DFT results

AlCl3 on the hydroxylated (-111) facet of monoclinic-phase HfO2 bearing both terminal (2.3 nm⁻²) and bridging (2.3 nm⁻²) OH, 0.76 intact molecules per nm² by HSE06-D3//r2SCAN+rVV10 (remark: not checked against measurements; counts from the monomer, though the vapour can be largely dimers) => adsorption energy E$_{ads}$ (negative = exothermic) -3.66 eV
HNMe2 adsorbed on amorphous SiO2 with 2.1 OSiMe3 and 2.1 OH per nm², molecular adsorption, coverage 0.69 nm⁻² by RPBE-D3//r2SCAN+rVV10 (remark: not checked against measurements; distant slab atoms move, so it may depend on the cell's size; one small patch, and a learned potential made the glass; the surface is metastable, as it has a lower form) => adsorption energy E$_{ads}$ (negative = exothermic) -0.83 eV
CH-precovered Ru(0001) (13.8 CH per nm²) with adsorbed CH$_3$, surface cell area 1.02 nm² by rev-vdW-DF2 (remark: this method missed its lab check on clean surfaces) => E$_{ads}$ (negative if bound) -0.89 eV, ΔE$_{ads}$ relative to the clean surface (positive = weaker adsorption) 1.60 eV
atomic Br adsorbed on Mo(110) by r2SCAN+rVV10//rev-vdW-DF2 (remark: the same calculation in rev-vdW-DF2 missed its lab check) => E$_{ads}$ (negative if bound) -4.24 eV, energy of formation from HBr(g) and H$_2$(g) -2.55 eV
SbMe3 adsorbed on hydroxylated α-Al2O3(0001), with 15.3 bridging OH per nm², coverage 0.73 per nm², intact by rev-vdW-DF2//r2SCAN+rVV10 (remark: not checked against measurements) => adsorption energy E$_{ads}$ (negative = exothermic) -0.50 eV
CHF$_3$/Si(100)-(2×1)-F (one F bonded to each dimer atom), molecular adsorption, coverage 0.85 nm⁻² by ωB97M-V//r2SCAN+rVV10 (remark: not checked against measurements) => adsorption energy E$_{ads}$ (negative = exothermic) -0.33 eV
HfCp(NMe2)3 adsorbed on Ge(100)-(2×1), with one H on each dimer atom, molecular adsorption, coverage 0.78 nm⁻² by RPBE-D3//r2SCAN+rVV10 (remark: not checked against measurements) => adsorption energy E$_{ads}$ (negative = exothermic) -0.63 eV
C2H6 adsorbed on Si-terminated Mo5Si3(110) by RPBE//rev-vdW-DF2 (remark: the same calculation in rev-vdW-DF2 missed its lab check) => E$_{ads}$ (negative if bound) 0.12 eV, energy of formation from CH$_4$(g) and H$_2$(g) 0.94 eV
NEt3 adsorbed on β-Si3N4(0001) with 6.0 F and 6.0 NH per nm², molecular adsorption, coverage 0.67 nm⁻² by ωB97M-V//r2SCAN+rVV10 (remark: not checked against measurements) => adsorption energy E$_{ads}$ (negative = exothermic) -0.70 eV
H2O adsorbed on bare Cu(111), coverage 1.14 per nm², intact by RPA@PBEsol//r2SCAN+rVV10 (remark: this method missed its lab check) => adsorption energy E$_{ads}$ (negative = exothermic) -0.19 eV